formula & space group & case & functional & remark & result \\
\hline
alpha-GaN & - & W$_\text{Ga}$, net spin moment: 0 μB for charge +3, 1 μB for charge +2 & r²SCAN & - & configuration coordinate displacement ΔQ for the +3/+2 transition 1.36 amu^½ Å; largest single-atom relaxation between charge states +3 and +2 0.08 Å \\
beta-Si$_{3}$N$_{4}$ & P6$_{3}$/m & Si$_\text{N}$–V$_\text{N}$ pair, first N site 3-coordinate by Si, mean 1.73 Å, second N site 3-coordinate by Si, mean 1.74 Å, spin-only moments 0 μB (charge +2) and 1 μB (charge +1), charge +2 in a higher-lying local minimum & r2SCAN + one-dimensional multiphonon theory with HSE06 coupling & depends on where the coupling is taken; such values missed their lab check badly, and real capture can be far faster & direct NMP hole capture cross section, 300 K, charge state +1 1.2e-18 cm² \\
Si(100)-(2×1), with one F on each dimer atom & - & etch step (*Si)2(*SiF)Si• + CH2F2(g) → (*Si)2(*SiF)SiF + CH2F(g) (the dangling bond taking F from CH2F2), 1.18 nm² cell & RPBE//r2SCAN+rVV10 & not checked against measurements & binding energy of the reactant to the surface (negative if bound) 0.09 eV; net energy change from isolated reactants to isolated products -0.39 eV; ΔE$_{rxn}$ from isolated reactants to adsorbed products (before desorption) -0.27 eV; desorption energy of the gas-phase product -0.12 eV \\
gaseous HfF2⁺ & - & doublet, cation of: hafnium difluoride & ωB97X-D3(BJ) & - & Hirshfeld charge of the hafnium atom 1.34 e; charge on each fluorine atom by Hirshfeld partitioning -0.17 e; Hirshfeld spin density on Hf 0.98; Hirshfeld N$_{α}$ − N$_{β}$ for each F atom 0.01 \\
monoclinic (P21/c) HfO2 with uncompensated vacancies on 3.12% of the O sites & - & stress-free, Hf32O62 cell & LDA & not checked against measurements & mean static relative permittivity at constant strain 17.9; mean electronic dielectric constant 5.57; lowest principal clamped static permittivity ε^S 14.5; intermediate principal static dielectric constant (strain-clamped) 18.7; highest principal component of the static clamped-strain permittivity 20.6 \\
SrCu$_{2}$As$_{2}$ & I4/mmm & r²SCAN geometry & r2SCAN + spin-orbit coupling + Boltzmann transport with a constant relaxation time & the same calculation in r2SCAN missed its lab check on Hall coefficients for a constant mean free path & weak-field ordinary Hall coefficient at 295 K with the magnetic field along the a axis 7.68 ×10⁻¹⁰ m³/C; weak-field ordinary Hall constant at 295 K for a c-axis field (positive if hole-like) 0.977 ×10⁻¹⁰ m³/C; orientationally averaged weak-field ordinary Hall coefficient at 295 K 5.45 ×10⁻¹⁰ m³/C \\
loss of one Cl atom from adsorbed CH$_{3}$Cl to the Al/Ni-terminated NiAl(110) surface, leaving CH$_{3}$* and Cl* & - & - & RPBE//rev-vdW-DF2 & - & transition-state energy relative to the gas-phase reactant 1.05 eV \\
underdense amorphous InGaZnO$_{4}$ of density 5.53 g/cm³ & - & O atom (bonded to 1 In and 2 Ga; 2.77 Å from the defect) at an O vacancy (charge +2; the missing O was bonded to 1 In, 2 Ga and 1 Zn; nearest metals Ga at 2.1 Å, Ga at 2.2 Å, In at 2.5 Å, Zn at 2.8 Å and Ga at 3.7 Å) & HSE06 on r2SCAN geometries & such values missed their lab check; a learned potential made the glass & nuclear quadrupole coupling constant C_Q of ¹⁷O 5.61 MHz \\